Compound & Symmetry & Theory & Result \\
\hline
Au$_{4}$AgMg$_{2}$Sr & R$\bar{3}$m, rhombohedral & DFT (r2SCAN) & formation energy -0.5 eV per atom \\
CaFe2Ti2(PO4)6 & R3 & r2SCAN+U shifted to the HSE06 gap & refractive index at long wavelengths 2.58; electronic permittivity 6.63; refractive index at 589 nm 1.39; birefringence at long wavelengths 0.082; birefringence at 589 nm 0.163; onset of direct absorption at 1 per μm 1.08 eV \\